Computed values

Formula  Space group  Case  Theory  Remark  Result
EuCa6  R-3  +1.2% biaxial strain in the (0001) plane  HSE06  -  calculated band gap 0.00 eV
cubic CdCr2Se4  Fd-3m, No. 227  in the CdCr2S4 lattice  HSE03  -  largest spin moment on one atom 3.028 μB
tetragonal Al8Ni3Rh3Ru2  P4mm, No. 99  -  HSE06  -  calculated band gap 0.00 eV
rhombohedral Li3Pd8Pt  R-3m, No. 166  -  PET-OMAD-S (machine-learned potential)  -  elastic constant C44 34.39 GPa; Poisson's ratio (Hill average) 0.331; longitudinal speed of sound in a polycrystal 4.640 km/s; transverse speed of sound in a polycrystal 2.331 km/s; elastic Debye temperature 305.8 K
cubic AlF6Mo  Fm-3m, No. 225  -  PBEsol+DMFT  -  largest lasting moment of a d shell in the paramagnet 2.880 μB; largest instantaneous moment of a d shell 2.961 μB
tetragonal N2O5Zr4  I4cm, No. 108  -  MACE-MPA-0 (machine-learned potential)  without LO-TO splitting  top optical phonon 690 cm-1
tetragonal MgPb3S4  P4/mmm, No. 123  ε_biax = +2% in the (001) plane  HSE06  -  calculated band gap 0.89 eV
tetragonal Pb4S2SnTe3  I4mm, No. 107  -  PBEsol  -  volume 30.0 Å³/atom
orthorhombic Al4Cu2Ir  Cmmm, No. 65  under 1.5 GPa pressure  r²SCAN  -  volume 14.2 Å³/atom
orthorhombic B2InN6Sc3  Amm2, No. 38  -  r²SCAN  -  density of states within about 0.4 eV of the Fermi level 0.081 states/eV per atom
tetragonal CoGe2Zr  P4/nmm, No. 129  -  PBEsol  -  density of states within about 0.2 eV of the Fermi level 0.534 states/eV per atom; shear modulus (Hill average) 86.52 GPa; Young's modulus (Hill average) 215.3 GPa; elastic constant C11 239.9 GPa; elastic constant C12 97.77 GPa; elastic constant C13 101.4 GPa
hexagonal AsC2GeW4  P-6m2, No. 187  -  AM05  -  density of states within about 0.2 eV of the Fermi level 0.489 states/eV per atom